First-principles data

Q: What does RPBE on rescaled r²SCAN geometries give for a single F atom inserted into amorphous Ru72B28 (in one cell, at the highest saddle of the easiest endless path, with nearby atoms Ru 2.06, Ru 2.08, Ru 2.08, Ru 2.14, Ru 2.60 Å away, without zero-point energy) (remark: not checked against measurements; a most stable site has a host atom moved to another place, and a lower one may have been missed; for H in metallic glasses such barriers are mostly above the measured ones; a learned potential made the glass)?
A: The activation energy of diffusion is 1.77 eV.

Task: estimate the r²SCAN+rVV10 result for initially bare amorphous Al2O3, after replacing 2.7 O per nm² by 2 Br each (1.11 nm² cell) (remark: a rebuilt layer, which a real surface needn't reach; one patch of a glass that a learned potential made).
Answer: number of broken back bonds in the cell 1

Q: What does binary-encounter-Bethe (BEB) theory on G0W0 levels//ωB97X-D3(BJ) give for gaseous TiCl4(PMe3) (name: tetrachloro(trimethylphosphine)titanium) (remark: not checked against measurements)?
A: The total electron-impact ionization cross section at 70 eV is 30.8 Å², the total electron-impact ionization cross section at 100 eV is 29.5 Å², the total electron-impact ionization cross section at 200 eV is 22.8 Å², the total electron-impact ionization cross section at 500 eV is 13.1 Å² and the total electron-impact ionization cross section at 1000 eV is 7.86 Å².

Q: What does TASK give for an O vacancy near the interface of amorphous Al2O3 on β-Ga2O3(-201) (1.4 Å into the amorphous Al2O3 from interface 1, at a site bonded to 3 Al) (remark: one site in one model; shallow levels aren't counted; a lower structure may be missing)?
A: The stable charge with the Fermi level at the VBM of β-Ga2O3 is 2 e and the stable charge with the Fermi level at the CBM of β-Ga2O3 is 0.00 e.

Q: What does DFT-r2SCAN give for KTaO3 (Pm-3m, No. 221) (cubic perovskite, ideal tensile test along [100], cell free to relax under zero stress in the other components) (remark: this method missed its lab check; in r2SCAN an instability sets in before the peak)?
A: The ideal tensile strength (first peak of the true stress) is 33.8 GPa and the ratio of the ideal strength to the Young's modulus is 0.077.

Task: estimate the r²SCAN+rVV10 result for a shorted capacitor of polar (Pca21) ZrO2 (111) between Ru(0001) electrodes (6 cation planes thick, hcp Ru strained to fit the film, abrupt single-domain model, polarization counted from cubic fluorite, with 1/2 O removed for each outermost cation at its top interface, polarized away from the top interface) (remark: not checked against measurements).
Answer: out-of-plane polarization in the film's middle as a share of the bulk's 118 %

Task: estimate the DD-PBE0 on HSE06 geometries result for a Sr(Hf)-Nb(Hf) pair in monoclinic HfO2 (P21/c, No. 14) (charge -2, spin 1/2, about C1 symmetry, nucleus: Nb with 7 O at 1.93 to 2.32 Å, part of the defect and with the most spin).
Answer: net spin on the atom (in its Voronoi cell) 0.751 electrons

Q: What does optB88-vdW//rev-vdW-DF2 give for AlH2Br* → AlH2* + Br* on D0₂₃-ZrAl3(110), Al-terminated (remark: this method puts whole depositions too far uphill)?
A: The reaction energy (each species adsorbed separately) is 0.12 eV.

Q: What does DFT-r2SCAN give for the 13 O atoms (those within 4 Å of the defect) at an O vacancy holding one H (charge +1; as H on metal; the missing O was bonded to 4 Zn; nearest metals Zn at 1.9 Å, Zn at 2.0 Å, Zn at 2.0 Å, Zn at 3.0 Å and Zn at 3.5 Å) in a-In-Zn-O (cation ratio In:Zn = 1:3) (remark: not checked against measurements; a learned potential made the glass; without the cell's charged background, about 0.2 eV higher per unit of positive charge)?
A: The mean initial-state O 1s binding-energy shift (relative to the same atoms without the defect) is 0.12 eV.

Task: estimate the r²SCAN+rVV10 result for a surface Si atom (bonded to 3 Ge, and to F of the adsorbate; 0.5 Å below the adsorbate-free surface's top heavy atom) beside reacted BF3 (split into BF2 (on Ge) and F (on Si)) on p(2×2) asymmetric-dimer phase of clean Si0.5Ge0.5(100) (adsorbate coverage of 0.82 per nm²) (remark: one random arrangement of the alloy; other products may be lower).
Answer: shortest bond length Si-Ge 2.39 Å, longest bond length Si-Ge 2.46 Å and bond length Si-F (to the adsorbate) 1.61 Å

Task: estimate the r²SCAN+rVV10 result for Nb adsorbed on free-standing single-layer 2H-WSe2 (remark: the same atoms are lower as another defect; such values missed their lab check).
Answer: transition level above valence band (0/-1) 1.70 eV, transition level below conduction band (0/-1) 0.01 eV and transition level relative to the vacuum level (0/-1) -3.65 eV

Task: estimate the CCSD(T)//ωB97X-D3(BJ) result for gaseous OsO3F2 (name: difluorotrioxoosmium) (remark: not checked against measurements; spin-contaminated).
Answer: adiabatic ionization energy 12.47 eV and adiabatic electron affinity 3.76 eV

Q: What does optB88-vdW//rev-vdW-DF2 give for H2(ads) on H-precovered Rh(211) with an H areal density of 15.0 × 10^14 cm⁻² (in-plane cell area 1.07 nm²) (remark: a rough estimate, and no saddle)?
A: The energy to press the molecule through the layer, relative to the gas is 0.17 eV.

Task: estimate the DFT-HSE06 result for an O vacancy near the interface of SiO2 on Si0.75Ge0.25(110) strained to Si (3.4 Å into the amorphous SiO2 from interface 2, at a site bonded to 2 Si) (remark: one site in one model; one charge is only metastable; its rebonding leaves an atom further out short of a bond; this method missed its lab check; includes rebonding).
Answer: mass-weighted displacement ΔQ between the charge states (+2/0) 14.5 amu^½ Å

Task: estimate the DFT-PBEsol result for the band of the Ge-C stretch of CH3 bonded to Ge (one mode per cell) at the reacting site after the step SiH3CH3(g) → SiH3* + CH3* (at the two atoms of one dimer (bare Ge and bare Ge)) on otherwise H-covered Si(001)-2×1 (2.4 nm² cell) (remark: not checked against measurements; the product may have lower forms; rough, from few k-points).
Answer: infrared intensity (per cell, summed over both in-plane directions) 5.4 km/mol

Q: What does optB88-vdW//rev-vdW-DF2 give for the reaction Ru(Me-amd)2(CO)2* → Ru(CH3NC(CH3)NCH2)(Me-amd)(CO)2* + H* on Ru(10-15) precovered with 10.6 B per nm² (1.69 nm² cell, Me-amd: N,N'-dimethylacetamidinate) (remark: the same calculation in rev-vdW-DF2 missed its lab check on clean surfaces' barriers; the barrier may be far too high, as the path may not begin at the reactant's lowest pose; the surface itself rearranges; the search may have missed a lower arrangement of the layer)?
A: The energy of the transition state relative to the gas-phase reactant is -2.53 eV.